DFT results

According to LAK, Li6Sb2Se3S3 in P1 (remark: doubtful: it includes the strain energy of another functional's geometry) has a formation energy from the elements of -0.97 eV/atom. At the r2SCAN+D3(BJ) level, HfTiSn2S5Se3 in Pm shows a formation energy from the elements of -1.01 eV/atom. At the PET-OMat-S (machine-learned potential) level, IrCoSi2 in P21 shows a formation energy from the elements of -0.57 eV/atom. According to revPBE, ordered Hf0.25Ti0.75N in Cmmm has a formation energy from the elements of -1.77 eV/atom. At the DFT (PBEsol) level, BeGa2O4 in P21/m (remark: doubtful: it includes the strain energy of another functional's geometry) shows a formation energy from the elements of -2.16 eV/atom. According to DFT (PBE), TaRuNiAl in P4mm has a formation energy from the elements of -0.45 eV/atom. At the MS2 level, LaYTa2O8 in P2 (remark: doubtful: it includes the strain energy of another functional's geometry) shows a formation energy from the elements of -3.40 eV/atom. According to PET-OMat-S (machine-learned potential), Fe2Ni3 in C2/m has a formation energy from the elements of -0.02 eV/atom. At the DFT (PBE) level, V2MnFe in P4/mmm shows a formation energy from the elements of -0.22 eV/atom. At the MACE-MPA-0 (machine-learned potential) level, TiSiN2O in Cc shows a formation energy from the elements of -1.74 eV/atom. According to DFT (PBEsol), Al2TaNbO8 in Cm has a formation energy from the elements of -2.99 eV/atom. According to PBE+D4, Ga2TeSe in P3m1 (remark: doubtful: it includes the strain energy of another functional's geometry) has a formation energy from the elements of -0.39 eV/atom.